Calculated properties

PNbS4 (space group #82) was studied in DFT-PBE, where its minimum optical phonon frequency ω_min at the Γ point (imaginary modes negative) equals 95.69 cm-1. Li2MnAlF7 (space group #74) was studied in PBE+U, where its net magnetic moment μ equals 0.00 μB/atom. Li2TlIn (space group #216) was studied in MS2, where its density of states within about 0.2 eV of the Fermi energy equals 0.236 states/eV per atom and its average Fermi velocity equals 7.668 10⁵ m/s. A nanosheet of WMoSe4 was studied in rev-vdW-DF2, where its ionisation energy equals 5.32 eV.